| Crystal | Space group | Case | Functional | Remark | Result |
|---|---|---|---|---|---|
| sublimation 1/2 Zr2(C6H15NSi)2(NMe2)4(s) → ZrC10H27N3Si(g) (C6H15NSi has SMILES CC(C)(C)[Si](C)(C)[N-2]) | - | crystal of discrete molecules packed in P21/c, 2 f.u. in the primitive cell | r2SCAN-D4//rev-vdW-DF2 | the same calculation in rev-vdW-DF2 missed its lab check on differences between like compounds | static sublimation energy (no vibrations) 303.0 kJ/mol; sublimation enthalpy at 298 K 299.0 kJ/mol |
| InGaZnO4 | P2/m | Al on Ga's site next to a vacancy of Zn, Ga and Zn ordered in rows, charge -1, spin 1/2, about C1 symmetry, nucleus: Ga with 5 O at 1.87 to 2.15 Å, 1.9 Å from the atom with the most spin | HSE06 | this charge is never the stable one | quadrupole coupling eQVzz/h of ⁶⁹Ga -11.3 MHz; field-gradient asymmetry η 0.68; net spin on the atom (in its Voronoi cell) -0.009 electrons; net s spin on the atom (in its PAW sphere) -0.006 electrons; net p spin on the atom (in its PAW sphere) -0.010 electrons; net d spin on the atom (in its PAW sphere) 0.003 electrons |
| Mo substituting for one Nb atom at a depth of 1.2 Å in Si-terminated NbSi2(10-12) | - | - | RPBE on rescaled rev-vdW-DF2 geometries | the same calculation in rev-vdW-DF2 missed its lab check on pure metals | substitution energy (Mo taken from solid Mo, Nb returned to solid Nb) 0.29 eV; segregation energy (from the like site 4.1 Å deep, negative if this site is favored) -0.02 eV |
| gaseous GeH2(vinyl) | - | name: dihydrido(vinyl)germanium | ωB97M-V//ωB97X-D3(BJ) | not checked against measurements | vertical ionization energy 7.82 eV; adiabatic ionization energy 7.08 eV; vertical electron affinity 0.94 eV; adiabatic electron affinity 1.58 eV; anion vertical detachment energy 2.09 eV |
| cyclo[CCH2CH(O)CHCHCH]* + O* → cyclo[CCHCH(O)CHCHCH]* + OH* on Mo(110) | - | - | harmonic transition-state theory on r2SCAN+rVV10//rev-vdW-DF2 | the same calculation in rev-vdW-DF2 missed its lab check on barriers | log10 of the forward rate constant in s⁻¹ (200 °C, per site at unit coverages) -1.4; log10 of the forward rate constant in s⁻¹ (300 °C, per site at unit coverages) 1.2; log10 of the forward rate constant in s⁻¹ (400 °C, per site at unit coverages) 3.0; log10 of the backward rate constant in s⁻¹ (300 °C, per site at unit coverages) 8.5 |
| elementary step SiHI* → SiH* + I* on the Si-terminated (011) surface of PtSi (axes b < a < c) | - | - | harmonic transition-state theory on RPBE//rev-vdW-DF2 | - | log10 of the forward rate constant in s⁻¹ (200 °C) 10.5; log10 of the forward rate constant in s⁻¹ (300 °C) 10.9; log10 of the forward rate constant in s⁻¹ (400 °C) 11.2; log10 of the backward rate constant in s⁻¹ (300 °C, per site at unit coverages) 7.4 |
| adsorbate-free monoclinic HfO2(-111) surface | - | ordered monolayer of the sulfonic acid C10H5F17O3S (R-SO3H → RSO3* + H*, R = 1H,1H,2H,2H-perfluorodecyl, H* on a surface anion), areal density 2.29 nm⁻², 1-molecule supercell | optB88-vdW on rev-vdW-DF2 geometries | not checked against measurements | reaction energy per molecule (from the uncoated surface and the gas, negative if favourable) -4.27 eV |
| 3C-SiC | - | - | r2SCAN | - | on-site force constant of C (in any direction) 25.4 eV/Å² |
| gas-phase reaction HfCpCl3 + cyclo[CH2SiH2CH2SiH2] → Hf(CH2SiH2CH2SiH2Cl)CpCl2 | - | second reactant: a molecular model of a carbosilane ring of two Si; surface modeled: a low-k organosilicate | transition-state theory with Eckart tunneling on ωB97M-V//ωB97X-D3(BJ) | not checked against measurements; another of the model's groups binds in the highest saddle, which may lie too low | log10 of the rate constant in cm³ molecule⁻¹ s⁻¹ (100 °C, high-pressure limit) -33.6; log10 of the rate constant in cm³ molecule⁻¹ s⁻¹ (200 °C, high-pressure limit) -30.0; log10 of the rate constant in cm³ molecule⁻¹ s⁻¹ (300 °C, high-pressure limit) -27.6; log10 of the rate constant in cm³ molecule⁻¹ s⁻¹ (400 °C, high-pressure limit) -25.8 |
| reaction Mo((CH3)3CN)(N(CH3)2)2* → Mo(N(CH3)2)2* + (CH3)3CN* on Si-terminated hexagonal MoSi2(10-11) | - | - | harmonic transition-state theory on optB88-vdW//rev-vdW-DF2 | the same calculation in rev-vdW-DF2 missed its lab check on barriers; the saddle has no imaginary mode on a rigid slab | log10 of the forward rate constant in s⁻¹ (200 °C) 8.9; log10 of the forward rate constant in s⁻¹ (300 °C) 9.6; log10 of the forward rate constant in s⁻¹ (400 °C) 10.1; log10 of the backward rate constant in s⁻¹ (300 °C, per site at unit coverages) 1.0 |
| amorphous Ga-Zn oxide (Ga:Zn = 1:5) | - | O atom (bonded to 2 Ga and 1 Zn; 3.82 Å from the defect) at an O vacancy (charge 0; the missing O was bonded to 4 Zn; nearest metals Zn at 1.5 Å, Zn at 1.6 Å, Zn at 2.3 Å, Zn at 2.4 Å and Zn at 3.6 Å) | r2SCAN | such values missed their lab check; a learned potential made the glass | quadrupole coupling C_Q of ¹⁷O 5.27 MHz; field-gradient asymmetry η 0.78 |
| TiCpCl2 adsorbed on Si-terminated C54-TiSi2(111) precovered with 18.4 Si per nm² | - | A = 1.36 nm² | optB88-vdW//rev-vdW-DF2 | the same calculation in rev-vdW-DF2 missed its lab check on clean surfaces; the surface itself rearranges; the layer rearranges into a lower form than its reference; an adsorbed state may be short-lived; the layer is metastable | formation energy (against Ti(s), CH4(g), HCl(g) and H2(g)) 0.00 eV; change in adsorption energy from the clean surface (positive if weaker) -1.05 eV |
| one Cl atom filling a monovacancy 3.6 Å beneath the Cu(100) surface | - | - | rev-vdW-DF2 | - | height of Cl above the clean surface's top atoms -3.67 Å; displacement of Cl from the lattice site 0.11 Å; distance from Cl to the nearest Cu 2.54 Å; Bader charge of Cl -0.55 e; largest displacement of a host atom 0.16 Å |
| amorphous In-Ga-Zn oxide (In:Ga:Zn = 4:2:3) | - | O atom (neighbours Zn at 2.02 Å (which has 5 O), Zn at 2.04 Å (4 O), In at 2.17 Å (6 O), In at 2.21 Å (5 O)), defect-free, quenched sample 3, 1 eV broadening, energy scale calibrated to ZnO's measured peak | r2SCAN with half a core hole | such values missed their lab check; a learned potential made the glass | onset of the O K-edge absorption (where the cross-section reaches 0.25 Mb) 531.61 eV; centroid of the O K-edge absorption (over 528 to 548 eV) 538.57 eV; peak energy of the O K-edge absorption (1st of 3 peaks) 533.5 eV; peak energy of the O K-edge absorption (2nd of 3 peaks) 536.7 eV; peak energy of the O K-edge absorption (3rd of 3 peaks) 541.9 eV |
| ligand dissociation (Al(N(CH3)2)3Cl* → Al(N(CH3)2)2Cl* + N(CH3)2*) on the Al/Sc termination of Al3Sc(111) | - | - | harmonic transition-state theory on optB88-vdW//rev-vdW-DF2 | the same calculation in rev-vdW-DF2 missed its lab check on barriers | log10 of the forward rate constant in s⁻¹ (200 °C) 6.3; log10 of the forward rate constant in s⁻¹ (300 °C) 7.6; log10 of the forward rate constant in s⁻¹ (400 °C) 8.5; log10 of the backward rate constant in s⁻¹ (300 °C, per site at unit coverages) 5.7 |
| free-standing Hf0.5Zr0.5O2 slab (parent phase: polar orthorhombic Pca21, orientation: (011), cation layers: 8) | - | polar along c, Hf and Zr ordered in alternate layers, positive face with 1 adsorbed H2O minus 1 H⁺, negative face with 1 adsorbed H2O plus 1 H⁺, all per 37 Å² | r2SCAN+rVV10 | not checked against measurements; sensitive to the arrangement of H | vacuum level at the polarization's positive face minus that at its negative face 0.26 eV |